Simulation summary

compound  symmetry  method  result
CrAl6  No. 63  DFT-r2SCAN  V_zz at the Cr nucleus -0.92 ×10²¹ V/m²; chromium electric field gradient (EFG) asymmetry parameter 0.20; size of the Cr NMR quadrupolar coupling C_Q 3.33 MHz; highest ν_NQR(Cr) 1.68 MHz
antimony(III) oxyfluoride  No. 14  r²SCAN+rVV10  V_zz at the Sb nucleus -37.7 ×10²¹ V/m²; antimony electric field gradient (EFG) asymmetry parameter 0.12; size of the Sb NMR quadrupolar coupling C_Q 495 MHz; highest ν_NQR(Sb) 148 MHz; V_zz at the O nucleus -9.66 ×10²¹ V/m²; oxygen electric field gradient (EFG) asymmetry parameter 0.63
ZrPd4Sb  Cmmm  DFT-r2SCAN  V_zz at the Zr nucleus -3.11 ×10²¹ V/m²; zirconium electric field gradient (EFG) asymmetry parameter 0.35; size of the Zr NMR quadrupolar coupling C_Q 13.2 MHz; highest ν_NQR(Zr) 3.88 MHz; V_zz at the Sb nucleus 6.32 ×10²¹ V/m²; antimony electric field gradient (EFG) asymmetry parameter 0.53
Ba2Rh3IrSn4  No. 115  DFT-r2SCAN  V_zz at the Ba nucleus -1.42 ×10²¹ V/m²; barium electric field gradient (EFG) asymmetry parameter 0.71; size of the Ba NMR quadrupolar coupling C_Q 8.12 MHz; highest ν_NQR(Ba) 4.39 MHz